Simulation summary

Calculations on the gas-phase reaction CrO2Cl2 + HF → CrO2FCl + HCl with ωB97M(2)//PBE0-D3(BJ) (remark: not checked against measurements) yield a reaction enthalpy at 298 K of 16.1 kJ/mol.
With PBE0-D3(BJ)//ωB97X-D3(BJ), we obtain for the ligand redistribution TaI5(g) + BH3(g) → TaHI4(g) + BH2I(g) (remark: not checked against measurements) an enthalpy of reaction at 298 K of 20.6 kJ/mol.
Calculations on the gas-phase reaction SiBr2I2 → SiBr2I + I with rev-vdW-DF2//PBE0-D3(BJ) yield a reaction enthalpy at 298 K of 260.9 kJ/mol.
Calculations on the gas-phase reaction AlFI2 → AlI2 + F with rev-vdW-DF2//PBE0-D3(BJ) (remark: not checked against measurements) yield a reaction enthalpy at 298 K of 624.5 kJ/mol.
Calculations on the gas-phase reaction Ti(NMe2)4 + H2S → Ti(NMe2)3(SH) + HNMe2 with r2SCAN-D4//PBE0-D3(BJ) (remark: not checked against measurements) yield a reaction enthalpy at 298 K of -38.5 kJ/mol.
With PBE0-D3(BJ), we obtain for the gas-phase reaction CrO2Cl2 + H2O → CrO2Cl(OH) + HCl (remark: not checked against measurements) a reaction enthalpy at 298 K of 19.5 kJ/mol and a ΔS_rxn at 298 K and 1 bar of 3 J/(mol K).
With PBE0-D3(BJ)//ωB97X-D3(BJ), we obtain for the protolytic cleavage of a ligand from TaF5 by CH3CH(CH3)OH yielding Ta(CH3CH(CH3)O)F4 and HF in the gas phase (remark: the same calculation in ωB97M-V missed its lab check on transition metals' reaction enthalpies) an enthalpy of reaction at 298 K of -1.1 kJ/mol.
Calculations on the NbCl4 + HCl abstraction channel of the gas-phase H + NbCl5 reaction with ωB97M-V//ωB97X-D3(BJ) (remark: this method missed its lab check on transition metals' reaction enthalpies) yield an enthalpy of reaction at 298 K of -167.5 kJ/mol, a Gibbs free energy of the products relative to the reactants at 100 °C and 1 bar of -188.8 kJ/mol, a Gibbs free energy of the products relative to the reactants at 200 °C and 1 bar of -193.9 kJ/mol, a Gibbs free energy of the products relative to the reactants at 300 °C and 1 bar of -198.7 kJ/mol and a Gibbs free energy of the products relative to the reactants at 400 °C and 1 bar of -203.1 kJ/mol.
Calculations on the gas-phase reaction CH3C(CH2)CCH → CH2C(CH2)CCH + H with r2SCAN+rVV10//PBE0-D3(BJ) (remark: not checked against measurements) yield a reaction enthalpy at 298 K of 348.5 kJ/mol.
With ωB97M-V//ωB97X-D3(BJ) (ωB97X-V for some structures), we obtain for the gas-phase oxidative addition of CH3CH2I to Ru(C6H6) to form Ru(C2H5)(C6H6)I (remark: this method missed its lab check on transition metals' reaction enthalpies) an enthalpy of reaction at 298 K of -287.0 kJ/mol, a Gibbs free energy of the products relative to the reactants at 100 °C and 1 bar of -217.7 kJ/mol, a Gibbs free energy of the products relative to the reactants at 200 °C and 1 bar of -198.6 kJ/mol, a Gibbs free energy of the products relative to the reactants at 300 °C and 1 bar of -179.6 kJ/mol and a Gibbs free energy of the products relative to the reactants at 400 °C and 1 bar of -160.8 kJ/mol.
With ωB97M(2)//PBE0-D3(BJ), we obtain for the gas-phase reaction TeHMe → Te + CH4 (remark: not checked against measurements; spin-orbit coupling is treated only roughly) a reaction enthalpy at 298 K of 61.5 kJ/mol.
With PBE0-D3(BJ), we obtain for the gas-phase reaction Lu(OEt)3 → LuH(OEt)2 + MeCHO (remark: not checked against measurements) a reaction enthalpy at 298 K of 232.2 kJ/mol and a ΔS_rxn at 298 K and 1 bar of 159 J/(mol K).
With ωB97M-V//ωB97X-D3(BJ), we obtain for the gas-phase silylation Ti(N(CH3)2)3Cp + Si2H6 → Ti(N(CH3)2)2(SiH3)Cp + SiH3N(CH3)2 (remark: not checked against measurements) an enthalpy of reaction at 298 K of 0.1 kJ/mol, a Gibbs free energy of the products relative to the reactants at 100 °C and 1 bar of -6.1 kJ/mol, a Gibbs free energy of the products relative to the reactants at 200 °C and 1 bar of -7.8 kJ/mol, a Gibbs free energy of the products relative to the reactants at 300 °C and 1 bar of -9.5 kJ/mol and a Gibbs free energy of the products relative to the reactants at 400 °C and 1 bar of -11.1 kJ/mol.
With CCSD(T)//ωB97X-D3(BJ), we obtain for the gas-phase reaction HF + Si(NH2)(OSiH3)3 → NH3 + SiF(OSiH3)3 (second reactant: a molecular model of an amino group on oxide; surface modeled: silicon oxynitride) (remark: not checked against measurements) an enthalpy of reaction at 298 K of -83.7 kJ/mol.
Calculations on the gas-phase reaction CH3C(CH2)OH → CH3CCH + H2O with CCSD(T)//PBE0-D3(BJ) (remark: not checked against measurements) yield a reaction enthalpy at 298 K of 112.5 kJ/mol.
With CCSD(T)//ωB97X-D3(BJ), we obtain for the formation of TaCl4 and SiH3Cl from TaCl5 and SiH3 via gas-phase abstraction (remark: the same calculation in ωB97M-V missed its lab check on transition metals' reaction enthalpies; strong spin-orbit coupling is left out) an enthalpy of reaction at 298 K of -100.1 kJ/mol.
Calculations on the gas-phase reaction OCHCHCO → CHCHO + CO with ωB97M-V//PBE0-D3(BJ) (remark: not checked against measurements; a species has a lower, rearranged form) yield a reaction enthalpy at 298 K of 319.8 kJ/mol.
With r2SCAN-D4//ωB97X-D3(BJ), we obtain for the ligand redistribution SiCl4(g) + AlH3(g) → SiHCl3(g) + AlH2Cl(g) (remark: not checked against measurements) an enthalpy of reaction at 298 K of -78.1 kJ/mol.
With PBE0-D3(BJ)//ωB97X-D3(BJ), we obtain for the gas-phase silylation AlF3 + SiH2Cl2 → Al(SiHCl2)F2 + HF (remark: not checked against measurements) an enthalpy of reaction at 298 K of 155.8 kJ/mol.
With ωB97M(2)//PBE0-D3(BJ), we obtain for the gas-phase reaction SiH3(NHiPr) → SiH2 + iPrNH2 (remark: not checked against measurements) a reaction enthalpy at 298 K of 273.7 kJ/mol.
With PBE0-D3(BJ), we obtain for the gas-phase reaction CH2CHCHCH2 → CH2CHCCH2 + H a reaction enthalpy at 298 K of 398.1 kJ/mol and a ΔS_rxn (298 K, 1 bar) of 129 J/(mol K).
Calculations on the protolytic elimination of HCl from ZrCl4 + HCOOH to form Zr(HCOO)Cl3 in the gas phase with r2SCAN-D4//ωB97X-D3(BJ) (remark: the same calculation in ωB97M-V missed its lab check on transition metals' reaction enthalpies) yield an enthalpy of reaction at 298 K of 1.2 kJ/mol.
With CCSD(T)//ωB97X-D3(BJ), we obtain for the ligand redistribution Zn(C2H5)2(g) + Si2H6(g) → ZnH(C2H5)(g) + CH3CH2SiH2SiH3(g) (remark: not checked against measurements) an enthalpy of reaction at 298 K of -11.9 kJ/mol.
With rev-vdW-DF2//PBE0-D3(BJ), we obtain for the gas-phase reaction Ir(cod)Cp → Ir(cyclo[CH2CH2CHCHCH2CHCHCH])Cp + H (cod: 1,5-cyclooctadiene) (remark: not checked against measurements) a reaction enthalpy at 298 K of 371.4 kJ/mol.